Simulation summary

According to DFT (PBEsol), RbYS<sub>2</sub> (space group P6<sub>3</sub>/mmc) (+1.5% biaxial strain in the (10-10) plane) has an energy relative to the unstrained cell of 3.357 meV/atom and a mean in-plane stress, positive in tension of 1.331 GPa.

At the DFT (r2SCAN) level, Sc3AlB8 (space group P6/mmm) shows a bulk modulus of 199 GPa.

At the DFT (r2SCAN) level, ordered GaP<sub>0.6</sub>Sb<sub>0.4</sub> (space group R3m) (on the lattice of In5P3Sb2) shows a lowest optical phonon at the zone centre (negative if imaginary) of 38.76 cm⁻¹.

According to GFN1-xTB (tight binding), gallium monophosphide (GaP) (space group P-6m2) has an energy relative to the zinc blende structure of 499.6 meV/atom.